Calculated properties

compound	space group	expt.	functional	remark	result
triclinic Tl₄H₄Te₂O₁₀·10H₂O	P1̄, No. 2	-	r2SCAN+rVV10	-	heat of formation -1.06 eV atom⁻¹
TaHSeS	R3m	-	r2SCAN+rVV10	-	magnitude of the S quadrupole coupling constant 3.31 MHz; highest NQR transition frequency for S 1.65 MHz
tetragonal CaCoNiB₂	I4̄m2, No. 119	-	DFT-r2SCAN	-	perceptual lightness L* 74; CIELAB red-green coordinate a* -2; CIE b* 12; chroma C* 12
monoclinic PaO(PO₄)	C2/c, No. 15	-	r2SCAN shifted to the HSE06 gap	-	n(0) 1.75; high-frequency dielectric constant ε∞ 3.07; refractive index n (λ = 589 nm) 1.78; optical birefringence (λ → ∞) 0.127; optical anisotropy Δn (589 nm) 0.136; Abbe number Vd 40
orthorhombic Ba₆Rh₅O₁₆	Cmce, No. 64	-	DFT-r2SCAN	-	average partial charge on barium by Bader partitioning 1.62 e; average partial charge on rhodium by Bader partitioning 1.51 e; average partial charge on oxygen by Bader partitioning -1.08 e
Ca2Rh3IrAs4	P-4m2	-	DFT-r2SCAN	-	spectral extent of optical hyperbolicity 0.00 eV; mean interband ε″ (800–2500 nm) 34
orthorhombic ErMn₂O₅	Pbam, No. 55	-	r2SCAN+U shifted to the HSE06 gap	4f levels left out	energy at which direct absorption first reaches 1 per micrometre 3.40 eV; theoretical absorption threshold measured from the band-gap energy 0.34 eV; energy at which direct absorption first reaches 10 per micrometre 3.72 eV; 589 nm absorption coefficient due to k-conserving transitions 0.00 per μm; ideal PCE at 0.5 μm absorber thickness (direct transitions only) 2.1 %
monoclinic Au₄GaSn₂Sb	P2/m, No. 10	-	DFT-r2SCAN	-	reflectance (λ = 450 nm) 81 %; reflectance (λ = 550 nm) 80 %; reflectance (λ = 633 nm) 78 %; reflectance (λ = 650 nm) 78 %
rock-salt gadolinium mononitride	-	saturation moment per atom = 3.3 μB (0 K)	DFT-r2SCAN	-	net magnetic moment μ 3.50 μB/atom
LaPmO2Br2	P4mm	-	r2SCAN+rVV10	4f levels left out	distance to the convex hull 5 meV per atom; calculated density 6.38 g cm⁻³
tetragonal palladium(II) sulfate	P4₂/m, No. 84	-	DFT-r2SCAN	-	slope of Eg versus pressure 38.7 meV/GPa; theoretical dE_g/d ln V -0.97 eV; theoretical slope of the minimum direct gap vs. ln(V/V0) -0.71 eV; bulk modulus 25.0 GPa
triclinic MgVF₆	P1̄, No. 2	-	GW (G0W0 from r2SCAN)	-	theoretical minimum direct energy gap 4.09 eV; theoretical band gap including spin-orbit coupling 4.03 eV; abs(E_VBM↑ − E_VBM↓) 3.61 eV; separation of the spin-resolved conduction band edges Ec↑ and Ec↓ 0.64 eV; QP renormalization factor Z_VBM 0.72; CBM quasiparticle weight Z 0.71
hexagonal CaRu₆P₄	P6̄m2, No. 187	-	DFT-r2SCAN	-	imaginary dielectric function ε2 (interband only) at 0.5 eV 58; imaginary dielectric function ε2 (interband only) at 0.75 eV 58; imaginary dielectric function ε2 (interband only) at 1 eV 34; imaginary dielectric function ε2 (interband only) at 1.25 eV 31; imaginary dielectric function ε2 (interband only) at 1.5 eV 31; imaginary dielectric function ε2 (interband only) at 2 eV 20
hexagonal HfBe₅	P6/mmm, No. 191	-	DFT-r2SCAN	-	C_abs/V of a small sphere in water (400–700 nm) 14 μm²/μm³; C_abs/V of a small sphere in water (700–1350 nm) 5.9 μm²/μm³
orthorhombic K₅Li₂NdF₁₀	Pnma, No. 62	-	DFT-r2SCAN	-	electron effective mass 0.60 m₀
Tl2NiSnO6	C2	-	r2SCAN+U	-	atomic volume 12.2 A^3/atom